Crystal & Case & Theory & Remark & Result \\
\hline
amorphous oxide with a metal composition of In:Ga:Zn = 3:1:1 & O atom (neighbours Ga at 2.04 Å (which has 5 O), In at 2.14 Å (5 O), Zn at 2.18 Å (4 O), In at 2.29 Å (6 O); 2.96 Å from the defect) at an O vacancy (charge +2; the missing O was bonded to 4 In; nearest metals In at 2.2 Å, In at 2.6 Å, In at 2.7 Å, In at 3.1 Å and In at 3.6 Å) & HSE06 on r²SCAN geometries & such values missed their lab check; a learned potential made the glass & C_Q (e²qQ/h) of ¹⁷O -3.03 MHz; quadrupolar asymmetry parameter η$_Q$ 0.81 \\
amorphous In-Ga-Zn oxide (In:Ga:Zn = 1:3:6) & O atom (bonded to 1 In and 3 Zn at 1.92 to 2.24 Å), defect-free, quenched sample 5 & LAK on r²SCAN geometries & such values missed their lab check; a learned potential made the glass & C_Q (e²qQ/h) of ¹⁷O -2.11 MHz \\
amorphous In-Zn oxide (In:Zn = 1:3) & O atom (bonded to 1 In and 3 Zn at 1.97 to 2.17 Å), defect-free, quenched sample 7 & r²SCAN with semicore states & such values missed their lab check; a learned potential made the glass & C_Q (e²qQ/h) of ¹⁷O -3.77 MHz \\
a-In-Zn-O (cation ratio In:Zn = 2:1) & O atom (bonded to 3 In and 1 Zn; 3.59 Å from the defect) at an O vacancy (charge +2; the missing O was bonded to 3 In; nearest metals In at 2.0 Å, In at 2.5 Å, In at 3.4 Å, In at 3.5 Å and In at 3.7 Å) & DFT (r2SCAN) & such values missed their lab check; a learned potential made the glass & C_Q (e²qQ/h) of ¹⁷O 2.21 MHz; quadrupolar asymmetry parameter η$_Q$ 0.77 \\
a-Ga-Zn-O (cation ratio Ga:Zn = 1:1) & O atom (bonded to 1 Ga and 2 Zn; 3.55 Å from the defect) at an O vacancy (charge +2; the missing O was bonded to 2 Ga and 1 Zn; nearest metals Ga at 2.0 Å, Ga at 2.1 Å, Zn at 2.5 Å, Ga at 3.3 Å and Ga at 3.4 Å) & HSE06 on r²SCAN geometries & such values missed their lab check; a learned potential made the glass & C_Q (e²qQ/h) of ¹⁷O 5.17 MHz \\
a-In-Zn-O (cation ratio In:Zn = 5:1) & O atom (bonded to 4 In at 2.17 to 2.22 Å), defect-free, quenched sample 6 & r²SCAN with semicore states & such values missed their lab check; a learned potential made the glass & C_Q (e²qQ/h) of ¹⁷O -1.51 MHz \\
amorphous In-Ga-Zn oxide (In:Ga:Zn = 10:1:1) & O atom (bonded to 4 In; 3.05 Å from the defect) at interstitial H (charge +1; as a hydroxyl; nearest metals In at 2.7 Å, In at 2.7 Å, In at 2.7 Å, In at 3.2 Å and In at 3.2 Å) & LAK on r²SCAN geometries & such values missed their lab check; a learned potential made the glass; the structure isn't a minimum in HSE06 & C_Q (e²qQ/h) of ¹⁷O 2.18 MHz \\
a-In-Ga-O (cation ratio In:Ga = 2:1) & O atom (bonded to 2 In and 1 Ga at 1.85 to 2.09 Å), defect-free, quenched sample 8 & r²SCAN with semicore states & such values missed their lab check; a learned potential made the glass & C_Q (e²qQ/h) of ¹⁷O 5.34 MHz \\
amorphous oxide with a metal composition of In:Ga:Zn = 1:4:1 & O atom (bonded to 1 Ga and 2 Zn; 3.16 Å from the defect) at an O vacancy holding two H (charge 0; as two H on metals; the missing O was bonded to 3 Ga and 1 Zn; nearest metals Ga at 1.7 Å, Ga at 2.0 Å, Ga at 2.4 Å, Zn at 2.7 Å and Ga at 3.5 Å) & DFT (r2SCAN) & such values missed their lab check; a learned potential made the glass & C_Q (e²qQ/h) of ¹⁷O 4.53 MHz; quadrupolar asymmetry parameter η$_Q$ 0.43 \\
a-Ga-Zn-O (cation ratio Ga:Zn = 1:5) & O atom (bonded to 3 Zn at 1.85 to 1.88 Å), defect-free, quenched sample 3 & LAK on r²SCAN geometries & such values missed their lab check; a learned potential made the glass & C_Q (e²qQ/h) of ¹⁷O 4.44 MHz \\
amorphous oxide with a metal composition of In:Ga:Zn = 2:1:3 & O atom (bonded to 1 In, 1 Ga and 2 Zn; 3.63 Å from the defect) at an O vacancy (charge 0; the missing O was bonded to 1 In and 3 Zn; nearest metals In at 1.4 Å, Zn at 1.9 Å, Zn at 2.0 Å, Zn at 2.2 Å and Zn at 3.2 Å) & HSE06 on r²SCAN geometries & such values missed their lab check; a learned potential made the glass & C_Q (e²qQ/h) of ¹⁷O -2.34 MHz \\
amorphous oxide with a metal composition of In:Ga:Zn = 2:3:1 & O atom (bonded to 2 In and 1 Ga; 3.00 Å from the defect) at an O vacancy holding two H (charge 0; as two H on metals; the missing O was bonded to 2 In and 2 Ga; nearest metals Ga at 2.2 Å, In at 2.3 Å, In at 2.4 Å, Ga at 2.5 Å and In at 3.4 Å) & LAK on r²SCAN geometries & such values missed their lab check; a learned potential made the glass & C_Q (e²qQ/h) of ¹⁷O 6.04 MHz \\
a-In-Zn-O (cation ratio In:Zn = 1:2) & O atom (bonded to 1 In and 4 Zn; 3.18 Å from the defect) at an O vacancy (charge +2; the missing O was bonded to 2 In and 2 Zn; nearest metals In at 2.2 Å, Zn at 2.2 Å, In at 2.3 Å, Zn at 2.8 Å and Zn at 3.4 Å) & HSE06 on r²SCAN geometries & such values missed their lab check; a learned potential made the glass & C_Q (e²qQ/h) of ¹⁷O -1.78 MHz \\
a-Ga-Zn-O (cation ratio Ga:Zn = 5:1) & O atom (bonded to 3 Ga and 1 Zn; 2.43 Å from the defect) at an O vacancy (charge +2; the missing O was bonded to 3 Ga; nearest metals Ga at 2.6 Å, Ga at 2.7 Å, Ga at 2.8 Å, Ga at 3.0 Å and Ga at 3.4 Å) & HSE06 on r²SCAN geometries & such values missed their lab check; a learned potential made the glass; the sign means little, as η is near 1 & C_Q (e²qQ/h) of ¹⁷O 4.85 MHz \\
amorphous In-Ga-Zn oxide (In:Ga:Zn = 3:2:1) & O atom (bonded to 2 In, 1 Ga and 1 Zn; 2.96 Å from the defect) at interstitial H (charge -1; as H on metal; nearest metals Ga at 1.6 Å, Ga at 2.9 Å, In at 3.0 Å, Zn at 3.5 Å and Ga at 3.5 Å) & LAK on r²SCAN geometries & such values missed their lab check; a learned potential made the glass; usually not the lowest form at this charge & C_Q (e²qQ/h) of ¹⁷O -1.76 MHz \\
amorphous Ga-Zn oxide (Ga:Zn = 1:2) & O atom (bonded to 1 Ga and 3 Zn; 2.59 Å from the defect) at interstitial H (charge +1; as a hydroxyl; nearest metals Zn at 2.3 Å, Zn at 2.4 Å, Ga at 2.6 Å, Zn at 2.7 Å and Zn at 3.1 Å) & DFT (r2SCAN) & such values missed their lab check; a learned potential made the glass; includes a lasting rearrangement of the glass; the sign means little, as η is near 1 & C_Q (e²qQ/h) of ¹⁷O 2.61 MHz; quadrupolar asymmetry parameter η$_Q$ 0.92 \\
a-In-Ga-O (cation ratio In:Ga = 1:1) & O atom (bonded to 2 In and 1 Ga; 2.71 Å from the defect) at interstitial H (charge -1; as H on metal; nearest metals Ga at 1.5 Å, Ga at 2.6 Å, Ga at 2.9 Å, In at 2.9 Å and Ga at 3.0 Å) & DFT (r2SCAN) & such values missed their lab check; a learned potential made the glass; usually not the lowest form at this charge; includes a lasting rearrangement of the glass & C_Q (e²qQ/h) of ¹⁷O 6.86 MHz; quadrupolar asymmetry parameter η$_Q$ 0.14 \\
a-In-Ga-O (cation ratio In:Ga = 1:5) & O atom (bonded to 1 In and 2 Ga at 1.82 to 2.23 Å), defect-free, quenched sample 3 & r²SCAN with semicore states & such values missed their lab check; a learned potential made the glass & C_Q (e²qQ/h) of ¹⁷O -3.65 MHz \\
low-density amorphous InGaZnO$_4$ (5.24 g/cm³) & O atom (bonded to 1 Ga and 2 Zn; 2.98 Å from the defect) at an O vacancy (charge +2; the missing O was bonded to 1 In, 1 Ga and 1 Zn; nearest metals Ga at 2.4 Å, In at 2.5 Å, Zn at 2.6 Å, Ga at 2.8 Å and Zn at 3.3 Å) & LAK on r²SCAN geometries & such values missed their lab check; a learned potential made the glass; the sign means little, as η is near 1 & C_Q (e²qQ/h) of ¹⁷O 3.34 MHz \\
amorphous oxide with a metal composition of In:Ga:Zn = 2:1:2 & O atom (bonded to 2 In and 2 Zn at 1.98 to 2.27 Å), defect-free, quenched sample 5 & r²SCAN with semicore states & such values missed their lab check; a learned potential made the glass & C_Q (e²qQ/h) of ¹⁷O 6.06 MHz \\
a-In-Zn-O (cation ratio In:Zn = 1:1) & O atom (bonded to 1 In and 3 Zn; 3.77 Å from the defect) at an O vacancy with one H 2.3 Å away (charge -1; as H on metal; the missing O was bonded to 1 In and 3 Zn; the metals nearest to the vacant site are In at 1.9 Å, Zn at 2.0 Å, Zn at 2.2 Å, Zn at 2.2 Å and In at 3.0 Å) & LAK on r²SCAN geometries & such values missed their lab check; a learned potential made the glass; it may ionize in a larger cell; metals trap two of the electrons, and in HSE06 such forms are almost never as stable as charge +1 & C_Q (e²qQ/h) of ¹⁷O 1.94 MHz \\
non-crystalline Ga$_2$O$_3$ & O atom (bonded to 4 Ga; 3.99 Å from the defect) at interstitial H (charge +1; as a hydroxyl; nearest metals Ga at 2.3 Å, Ga at 2.4 Å, Ga at 2.7 Å, Ga at 2.7 Å and Ga at 3.0 Å) & HSE06 on r²SCAN geometries & such values missed their lab check; a learned potential made the glass & C_Q (e²qQ/h) of ¹⁷O 3.91 MHz \\
amorphous oxide with a metal composition of In:Ga:Zn = 1:3:2 & O atom (bonded to 2 In and 2 Ga; to 2 In and 1 Ga without the defect; 3.13 Å from the defect) at interstitial H (charge +1; as a hydroxyl; nearest metals Zn at 2.3 Å, In at 2.6 Å, Ga at 2.8 Å, Zn at 2.9 Å and Ga at 2.9 Å) & LAK on r²SCAN geometries & such values missed their lab check; a learned potential made the glass; includes a lasting rearrangement of the glass & C_Q (e²qQ/h) of ¹⁷O 2.04 MHz \\
amorphous oxide with a metal composition of In:Ga:Zn = 1:1:2 & O atom (bonded to 2 In and 2 Zn at 1.90 to 2.39 Å), defect-free, quenched sample 8 & LAK on r²SCAN geometries & such values missed their lab check; a learned potential made the glass & C_Q (e²qQ/h) of ¹⁷O 1.96 MHz \\